DFT results

Task: estimate the HSE06 hybrid DFT result for trigonal ZrTa₂SiC₄ in No. 156.
Answer: atomic volume 14 Å³/atom

Task: estimate the r2SCAN meta-GGA result for LaZn2GeC in Cmcm (+0.8% biaxial strain in the (001) plane).
Answer: first-shell C bond distance (max.) 1.970 angstrom and out-of-plane strain ε⊥ for the (001) orientation -0.693 %